* Na2MnO2 (C2/c), (100) surface: the study of adsorption in HSE06 (starting from r2SCAN's structures) CH3 adsorption energy (HSE06) 0.92 eV